DFT results

Compound	Symmetry	Theory	Remark	Magnetization M [Bohr magnetons per atom]
barium thorate (BaThO<sub>3</sub>)	R3c	r2SCAN+rVV10	-	0.00
Ti<sub>4</sub>HfN<sub>5</sub>	I4/mmm	r2SCAN	-	0.00
SrNaAs	P-62m	r2SCAN	-	0.00
CoSi<sub>2</sub>O<sub>6</sub>	C2	r2SCAN+U	-	0.00
Cu<sub>3</sub>Tb<sub>7</sub>Te<sub>12</sub>	P1	r2SCAN+rVV10	4f moments left out	0.00
Pt<sub>3</sub>W	Cm	r2SCAN	-	0.00
Sc<sub>5</sub>N<sub>7</sub>	P4/mmm	r2SCAN+rVV10	-	0.00
strontium ferrate(VI) (SrFeO<sub>4</sub>)	P2<sub>1</sub>/c	r2SCAN	-	0.00
Hf<sub>2</sub>RaN<sub>3</sub>	P-3m1	r2SCAN	-	0.00
MoWTeSe<sub>3</sub>	Pm	HSE06	-	0.00
Sc<sub>2</sub>Ag<sub>3</sub>LuS<sub>6</sub>	P31m	r2SCAN	-	0.00
KVO<sub>3</sub>·H<sub>2</sub>O	Pna2<sub>1</sub>	r2SCAN	-	0.00
Ni4MnO6	C2/m	r2SCAN+U	-	0.00
arsenic trioxide (As<sub>2</sub>O<sub>3</sub>)	P1	r2SCAN	-	0.00
Mg3Rh2Cu2CdSb4	Pm	r2SCAN+rVV10	-	0.00
Sn<sub>12</sub>HgSe<sub>24</sub>	R-3	PBEsol	-	0.00